Q: What does r2SCAN on HSE06 geometries give for a substitutional Nb dopant in diamond cubic silicon (defect charge -1, spin quantum number 1, point symmetry close to -43m (T_d))?
A: The net unpaired spin on all niobium atoms combined is 1.32 electrons and the net unpaired spin on all silicon atoms combined is 0.68 electrons.

Task: estimate the r2SCAN on HSE06 geometries result for a Nb-for-Si substitution in α-quartz silica (0 charge state, S = 1/2, symmetry close to C2).
Answer: net unpaired spin on all niobium atoms combined 0.75 electrons, net unpaired spin on all oxygen atoms combined 0.24 electrons and net unpaired spin on all silicon atoms combined 0.01 electrons